1. MnFe(PO4)2 (space group Pmc21): r2SCAN+U magnetic moment per atom 0.00 Bohr magnetons per atom
2. CaPt(CN)2 (space group Immm): r²SCAN magnetic moment per atom 0.00 Bohr magnetons per atom
3. Pb3SiO5 (space group P21): GGA-PBE magnetic moment per atom 0.00 Bohr magnetons per atom
4. GeTe (space group P63mc): r2SCAN+D4 magnetic moment per atom 0.00 Bohr magnetons per atom
5. Sc2Ti2B5C (space group R-3m): r²SCAN magnetic moment per atom 0.00 Bohr magnetons per atom
6. GdRhC6 (space group P-62m): r²SCAN (remark: the magnetic order is undecided) magnetic moment per atom 0.00 Bohr magnetons per atom
7. LaYNiO4 (space group Cmc21): r²SCAN magnetic moment per atom 0.00 Bohr magnetons per atom
8. KTcO(PO4) (space group Fdd2): r²SCAN magnetic moment per atom 0.00 Bohr magnetons per atom